First-principles data

r²SCAN run on CoSn2 contact on GaN(10-10) finished: γ_int = 1.58 J m⁻²
HSE06 + SOC run on MgS/MgS0.8125Se0.1875 on GaAs(110) finished: ΔE_c (MgS0.8125Se0.1875 relative to MgS) = -0.068 eV, ΔE_v (MgS relative to MgS0.8125Se0.1875) = -0.349 eV, calculated energy gap of MgS = 4.532 eV, calculated energy gap of MgS0.8125Se0.1875 = 4.115 eV
r²SCAN run on In3Zr on a-SiO2 (remark: a learned potential made the glass) finished: eWF = 4.118 eV, vacuum work function of the separated metal slab = 4.125 eV, ideal work of separation with unrelaxed surfaces = 0.184 J m⁻²
r2SCAN with HSE06 band edges run on Lu contact on SiGe(110) finished: Schottky barrier to the conduction band = 0.48 eV, Schottky barrier to the valence band = 0.56 eV
r2SCAN+rVV10 run on InGaSb2(100) [P-4m2] [zincblende (110)] covered by C(110) [Fd-3m] finished: closest atomic contact across the interface = 2.01 angstrom
r2SCAN with HSE06 band edges run on Pt2Ge contact on H-terminated diamond(001) (remark: this method failed its lab check) finished: Schottky barrier to the conduction band = 4.92 eV, Schottky barrier to the valence band = 0.38 eV
r2SCAN+rVV10 run on I4/mmm WSi2(001) on Ia-3 Mg3P2(110) (remark: this method failed a lab check: work of separation) finished: separation work = 1.52 J m⁻²
r2SCAN+rVV10 run on Sr3V2O8(01-12) [R-3m] covered by PtO2(010) [Pnnm] finished: separation work = 1.59 J m⁻², closest atomic contact across the interface = 1.99 angstrom, interface dipole Δ = 2.41 eV